Calculated properties

Formula  Symmetry  System  Method  Remark  Result
Hf3CoIr2Bi3  Imm2  -  Meep, on r²SCAN with the gap of HSE06  -  ER of the wire-grid polarizer (WGP) at 365 nm 51.0 dB; optical transmission through the wire-grid polarizer (WGP) at 365 nm 54 %
Mo3 N4 Ti1  P-6m2  -  Meep, on r²SCAN  a lower bound  ER of the wire-grid polarizer (WGP) at 365 nm 67.6 dB
ordered LiIn<sub>1.75</sub>Al<sub>0.25</sub>GeSb  R3m  -  Meep, on r²SCAN+rVV10 with the gap of HSE06  -  ER of the wire-grid polarizer (WGP) at 365 nm 58.8 dB; optical transmission through the wire-grid polarizer (WGP) at 365 nm 58 %
B1 Ni1 W1  Pnma  gap: HSE06, wavelength: 365, period: 100, width: 30, height: 150  an index that was given by hand  with an index that was given by hand  ER of the wire-grid polarizer (WGP) at 365 nm 40.7 dB; optical transmission through the wire-grid polarizer (WGP) at 365 nm 63 %; film RI at 365 nm 3.35; film extinction coefficient at 365 nm 2.69
Mo1 Nb1 Si6 Ta1  P3<sub>1</sub>12  -  Meep, on r²SCAN  -  ER of the wire-grid polarizer (WGP) at 365 nm 65.0 dB; optical transmission through the wire-grid polarizer (WGP) at 365 nm 57 %
Si6 Ta1 W2  I4/mmm  -  Meep, on r²SCAN  -  ER of the wire-grid polarizer (WGP) at 365 nm 59.9 dB; optical transmission through the wire-grid polarizer (WGP) at 365 nm 57 %
Ag2CuO4  Pc  -  Meep, on r²SCAN+U with the gap of HSE06  -  ER of the wire-grid polarizer (WGP) at 365 nm 32.4 dB; optical transmission through the wire-grid polarizer (WGP) at 365 nm 64 %
La6Al14Sn18Ge2Sb19  P-3m1  gap: HSE06, wavelength: 365, period: 100, width: 30, height: 150  Meep, on PBEsol  -  ER of the wire-grid polarizer (WGP) at 365 nm 43.2 dB; optical transmission through the wire-grid polarizer (WGP) at 365 nm 63 %